We ran r2SCAN meta-GGA on a neutral Sc interstitial in Y2Sc3InN6 in Pmm2 (24-atom cell) and found that its largest shift of a host atom is 0.764 Å.

When Ge substituting for Al in CuAl2O4 in I41/amd (1 in 8) is calculated with SOGGA11 (remark: doubtful: it includes the strain energy of another functional's geometry), the substitution energy is 2.68 eV.

When the (100) surface of InGaTe3 in C2 (19.1 Å film) is calculated with MS1 (remark: doubtful: the cell's symmetry or starting geometry may have kept it from a lower structure), the ionization energy is 5.30 eV.

When ordered ZnSi0.75Ge0.25O3 in R3, no. 146 is calculated with MACE-MPA-0 (machine-learned potential), the shear modulus (Hill average) is 115.7 GPa, the Young's modulus (Hill average) is 293.5 GPa, the highest zone-centre vibration of the computed cell is 768.9 cm⁻¹, the energy of mixing from ZnGeO3 and ZnSiO3 in the R3c structure is 5.731 meV/atom, the Poisson's ratio (Hill average) is 0.268 and the longitudinal speed of sound in a polycrystal is 8.068 km/s.

When Pt3Ag2(10-11) surface in R-3m, no. 166 (9.6 Å film) is calculated with vdW-DF-C09, the calculated band gap is 0.00 eV.

When Ag_Hg in Rb2NaHgF6 in Fm-3m, no. 225 (1 in 4) is calculated with MACE-MPA-0 (machine-learned potential), the substitution energy is 0.20 eV.

We ran DFT-LDA on CuTiGe(010) surface in Pnma, no. 62 (9.5 Å film) and found that its density of states within about 0.2 eV of the Fermi level is 0.736 states/eV per atom.

When CaCu2Al in R3m, no. 160 is calculated with r2SCAN meta-GGA, the formation energy is -0.19 eV per atom.

When the (100) surface of Pd7In in I4/mmm (7.8 Å film) is calculated with HSE06 hybrid DFT, the calculated band gap is 0.00 eV.

When neutral V_Sc (site 2 of 6) in MgSc3N in P1, no. 1 (30-atom cell) is calculated with r2SCAN meta-GGA, the density of states within about 0.4 eV of the Fermi level is 0.909 states/eV per atom.

When Rh2SnPb3 in Fmm2, no. 42 is calculated with HSE06 hybrid DFT, the calculated band gap is 0.00 eV.

We ran PBEsol+DMFT on a 2D slab of NbV3Te8 in R-3m, no. 166 (1 layer) and found that its largest lasting moment of a d shell in the paramagnet is 1.185 μB, its largest instantaneous moment of a d shell is 2.189 μB and its mass enhancement of the quasiparticles is 2.053.

When TaMoN2 in P2, no. 3 is calculated with r²SCAN+SOC, the density of states within about 0.4 eV of the Fermi level is 0.380 states/eV per atom.

We ran MACE-MPA-0 (machine-learned potential) on La3CoBi in I4/mcm, no. 140 (remark: doubtful) and found that its elastic constant C44 is 25.72 GPa, its Poisson's ratio (Hill average) is 0.327, its longitudinal speed of sound in a polycrystal is 2.948 km/s, its transverse speed of sound in a polycrystal is 1.494 km/s and its elastic Debye temperature is 160.9 K.

When Bi substituting for Hf in HfSnS4 in Imma (1 in 4) is calculated with MS2, the calculated gap between filled and empty levels is 0.000 eV.

We ran HISS on Fe_Mo in a sheet of ZnMoF6 (1 in 4) (remark: doubtful) and found that its calculated widest gap near the Fermi level is 1.829 eV.